DFT results

BaPd2S4 (P21/m)
functional: r2SCAN meta-GGA
lattice parameter a: 6.751 Å
unit-cell parameter b: 6.819 Å
unit-cell edge length c: 7.272 Å

SrCaCu2F8 (I-4), neutral Li interstitial, 24-atom cell
functional: AK13
total magnetic moment per cell: 3 Bohr magnetons
largest single-site spin moment (m_max): 0.661 Bohr magnetons

LaCu₂GeSi (I4mm, no. 107), substitutional As impurity at the Si site, 1 out of 5
functional: HSE06 hybrid DFT
density of states within about 0.4 eV of the Fermi energy: 0.190 states/eV per atom

BiSbS₂I₂ (Pmn2₁, no. 31)
functional: PET-OMat-S+D3(BJ) (machine-learned potential)
bulk modulus B_0: 22 GPa

Li₂In₂STe₃ (C2, no. 5)
functional: HSE06 hybrid DFT
computed maximum bandgap in the neighbourhood of the Fermi energy: 2.272 eV
computed energy separation between the highest filled and lowest empty states: 2.272 eV

YTe₂ (P4/nmm, no. 129), (100) surface plane, film 6.6 angstroms in thickness
functional: r2SCAN+SOC
remark: doubtful: it includes the strain energy of another functional's geometry
γ_surf: 0.6 J/m2

rhombohedral KO₃I
functional: PBEsol+D3(BJ)
remark: doubtful: it includes the strain energy of another functional's geometry
formation enthalpy: -1.0 eV atom⁻¹
lab value: KO3I (P1): formation enthalpy = -501.4 kJ/mol (298 K)

Sc₄TiIr₅ (P4/mmm, no. 123), (110) surface plane, film 4.4 angstroms in thickness
functional: DFT-LDA
remark: doubtful: it includes the strain energy of another functional's geometry
γ_surf: 2.3 J/m2

Pt2NiGa (P4/mmm), Sn substituting for Ga, 1 in 8
functional: GGA-PBEsol
remark: doubtful: the cells may be in different spin or electronic states, so their differences needn't come from the stated change
total magnetic moment per cell: 4.132 Bohr magnetons

Cd4MnSe4Te (I-4)
functional: r2SCAN+rVV10
computed maximum bandgap in the neighbourhood of the Fermi energy: 0.867 eV
computed energy separation between the highest filled and lowest empty states: 0.867 eV

MgSc₂Zr (P4/mmm, no. 123), substitutional W impurity at the Zr site, 1 out of 8
functional: OFR2
remark: doubtful: it includes the strain energy of another functional's geometry
substitution energy E_sub: 1.1 eV

Ti2Si3C5 (Imm2), N substituting for C (next to 4 Si), 1 in 25
functional: r2SCAN meta-GGA
substitution energy E_sub: -1.5 eV

In₄Ga₂SbP₅ (C2, no. 5)
functional: r2SCAN meta-GGA
cell volume per atom: 25 A^3/atom

CaCd2 (P63/mmc)
functional: DFT-LDA
computed band gap: 0.0 eV

Zr₂VCo₃ (R3̄m, no. 166), neutral missing Zr atom, 24-atom host supercell, chemical potentials taken from the elemental phases
functional: MS-PBEl
remark: doubtful: it includes the strain energy of another functional's geometry
ΔE_f: 2.1 eV

FePt₃ (P4/mmm, no. 123), substitutional W impurity at the Fe site, 1 out of 8
functional: PET-OMat-S (machine-learned potential)
substitution energy E_sub: -0.3 eV

NbAs₂ (C2/m, no. 12), substitutional Bi impurity at the As site (8-fold site), 1 out of 24
functional: r2SCAN+SOC
remark: doubtful: it includes the strain energy of another functional's geometry
substitution energy E_sub: 1.7 eV

Ti₃InS₆ (P3̄m1, no. 164), neutral missing S atom (site 2 of 3), 30-atom host supercell, chemical potentials taken from the elemental phases
functional: PET-OMat-S (machine-learned potential)
remark: doubtful: it includes the strain energy of another functional's geometry
ΔE_f: 1.6 eV

Zn₂In₃AlO₈ (R3̄m, no. 166), neutral Al antisite on the Zn site, 28-atom host supercell, chemical potentials taken from the elemental phases
functional: r2SCAN+D3(BJ)-ATM
ΔE_f: -1.5 eV

RhSi₃As₂ (P1, no. 1), substitutional Fe impurity at the Rh site (site 2 of 2), 1 out of 6
functional: GGA-PBEsol
remark: doubtful
substitution energy E_sub: 1.5 eV

K₂AgCoH₆ (P3̄m1, no. 164), neutral missing H atom, 30 atoms/cell
functional: DD-RSH-CAM
computed maximum bandgap in the neighbourhood of the Fermi energy: 3.802 eV
computed energy separation between the highest filled and lowest empty states: 3.802 eV
total magnetic moment per cell: 1 Bohr magnetons
largest single-site spin moment (m_max): 0.882 Bohr magnetons

La₂AgGa₁₀ (C2/m, no. 12), neutral missing Ga atom (site 3 of 4), 26 atoms/cell
functional: r2SCAN meta-GGA
mean outward displacement of first-shell atoms from the defect site: -0.338 Å
largest displacement of a host atom: 0.421 Å

MgAg₂TiS₄ (I4̄, no. 82)
functional: r2SCAN+D3(BJ)-ATM
remark: doubtful: it includes the strain energy of another functional's geometry
formation enthalpy: -1.0 eV atom⁻¹

Zn₃GeSb₄ (I4̄2m, no. 121), neutral missing Zn atom (site 2 of 2), 32-atom host supercell, chemical potentials taken from the elemental phases
functional: PET-OMAD-S (machine-learned potential)
ΔE_f: 1.2 eV